ferroelectric orthorhombic hafnia, yttrium–nitrogen complex (Y_Hf–N_O), charge state +1, 3-fold coordinated O site, C1 symmetry by RPBE at r2SCAN's lattice → bond length N-O (at the defect) 1.391 Å
β-gallium(III) oxide (space group #12), zinc–nitrogen complex (Zn_Ga–N_O), charge state +2, 4-fold coordinated Ga site and 3-fold coordinated O site, C1 symmetry by HSE06 at r2SCAN's lattice → bond length N-O (at the defect) 1.256 Å